BSE on r²SCAN predicts that (SF3)(BF4) (space group P-3) has a S K-edge XLD of 2.18 Mb and an E_CBM − E_peak for the first S K-edge XANES peak (BSE) of 7.8 eV.